DFT results

Formula	Space group	Case	Theory	Remark	Result	experiment
Cu3Ti2O6	C2/m	-	r2SCAN+U	the magnetic order is undecided	largest atomic moment 0.69 μB; magnetisation 0.00 T; lead of parallel spins over the best other order -0.3 meV per magnetic atom	-
copper hafnium oxide (Cu<sub>2</sub>HfO<sub>3</sub>)	P6<sub>3</sub>/mcm	-	r2SCAN+U	-	shear modulus 25 GPa; Young's modulus 69 GPa	-
metaboric acid (HBO<sub>2</sub>)	P1	-	r2SCANh	-	theoretical least direct gap 8.75 eV; density 2.63 g/cm³; energy above competing phases 55 meV/atom	HBO2 (phase not stated): density = 2.486 g/cm³
sodium molybdenum telluride (NaMo<sub>3</sub>Te<sub>3</sub>)	P6<sub>3</sub>/m	-	r2SCAN meta-GGA	-	density 6.54 g/cm³; energy above competing phases -59 meV/atom; cohesive energy 4.04 eV/atom	-
Cu12ZnAl2GeS16	I-42m	(211) surface	r2SCAN meta-GGA	-	surface energy 0.63 J/m2	-
zirconium molybdenum carbide (ZrMoC<sub>2</sub>)	R3m	-	r2SCAN meta-GGA	-	shear modulus 182 GPa; Young's modulus 450 GPa	-
lead lanthanum copper oxide (Pb<sub>2</sub>LaCu<sub>3</sub>O<sub>7</sub>)	Pmmm	(001) face	r2SCAN meta-GGA	perhaps lowered by a distortion	surface energy 0.56 J/m2	-
Tl2CaS2	R-3m	(0001) surface	r2SCAN+rVV10	-	surface energy 0.16 J/m2	-